Computed values

According to r²SCAN+rVV10, Hg1 Te2 Zn1 (No. 122) has a max. principal κ_L (300 K, BTE, r2SCAN) of 1.12 W/m-K.